Computed values

Within TASK, V_Si near the interface of coherently strained Si on Si₀.₇₅Ge₀.₂₅(001) (7.4 Å on the Si side of interface 1, site bonded to 4 Si atoms) (remark: one site in one model; one charge is only metastable; the same calculation in HSE06 missed its lab check) is found to have a thermodynamic charge transition level ε(+2/+1) referenced to the Si₀.₇₅Ge₀.₂₅ valence band maximum of -0.29 eV and a thermodynamic charge transition level ε(+1/0) referenced to the Si₀.₇₅Ge₀.₂₅ valence band maximum of -0.23 eV.
The recoil ejection of WCl2 from the surface of Cl-modified W(110) (7.1 Cl nm⁻² added to the bare surface) (outward-normal kick to the whole WCl₂ group incl. shared ligands, 10 W-W and 4 Cl-W bonds to the surface, W 1.93 Å below the highest atom, 0.85 nm² cell, 0 K, single trajectory at 11.87 eV recoil) was studied in r2SCAN molecular dynamics, where its net potential-energy increase ΔE_p after 17.2 fs equals 1.52 eV, its net potential-energy increase ΔE_p after 36.1 fs equals 3.30 eV, its net potential-energy increase ΔE_p after 60.17 fs equals 5.10 eV, its net potential-energy increase ΔE_p after 84.88 fs equals 6.47 eV, its net potential-energy increase ΔE_p after 114.19 fs equals 8.02 eV and its net potential-energy increase ΔE_p after 154.38 fs equals 9.15 eV.
Within rev-vdW-DF2, Zn atom adsorbed on Rh(111) at a Zn precoverage of 15.9 nm⁻² (in-plane cell area 1.01 nm²) (remark: this method missed its lab check on clean surfaces) is found to have a surface binding energy of the adsorbate, E_b (negative if bound) of -0.43 eV and a change in adsorbate binding energy from the clean surface (positive = weakened, negative = strengthened) of 1.26 eV.
A surface O atom (bonded to 2 H and Hf; donating an H bond to Cl, donating an H bond to O; 0.3 Å below the adsorbate-free surface's top heavy atom) beside reacted Si2Cl6 (split into Cl4Si2 (on O) and 2 × Cl (on Hf)) on hydroxyl-covered m-HfO₂(1̄11) with terminal OH at 2.3/nm², bridging OH at 2.3/nm² and H₂O at 2.3/nm² (surface coverage 0.76 nm⁻²) was studied in HSE06 ΔSCF on r2SCAN+rVV10 geometries (remark: its lab check passed, but had no case like this; other products may be lower), where its O 1s core-level binding energy (CLBE, from the surface's pre-adsorption vacuum level, aligned to one measured peak) equals 538.63 eV and its O 1s BE shift from the substrate signal equals 3.91 eV.